Computed values

When GaAl5N3P3 in Cm, #8 (-0.5% biaxial strain in the (001) plane) is calculated with GGA-PBEsol (remark: doubtful), the hole effective mass m_h* harmonically averaged over directions is 0.415 m₀.